Computed values

compound  system  functional  remark  Arrhenius Ea of the reaction from the adsorbed state at 250 °C [eV]  log10 of the rate constant from the adsorbed state in s⁻¹ at 250 °C  log10 of the reaction probability per impingement at T = 250 °C
a-SiO2 with an OH site density of 4.1 sites/nm²  reaction Ru(tmm)(CO)3 → Ru(tmm)(CO)2* + CO (Ru(tmm)(CO)3 = tricarbonyl(trimethylenemethane)ruthenium) at a full inhibitor layer of methanesulfonic acid (bound by MeSO3H + OH* → CH3SO3* + H2O; 3.4 per nm²), less one molecule per cell,, 1.45 nm² supercell, gas pressure 10 Pa  transition-state theory on optB88-vdW//r2SCAN+rVV10  not checked against measurements; one patch of a glass that a learned potential made; the slab has a lower form; with estimated vibrations  1.82  -5.6  -14.3